Simulation summary

Au3Hg2In3Se8 (space group P-4)
functional: PET-OMat-S (machine-learned potential)
volume: 29 Å³ per atom

Ca6Mg2CN (space group P4/mmm), at a pressure of 2 GPa
functional: r²SCAN
volume: 25 Å³ per atom

MoRuCoSi3 (space group Pmm2)
functional: PET-OMat-S (machine-learned potential)
volume: 15 Å³ per atom

BaSb3 (space group P21/c), -3.6% (001) biaxial strain
functional: r²SCAN
volume: 36 Å³ per atom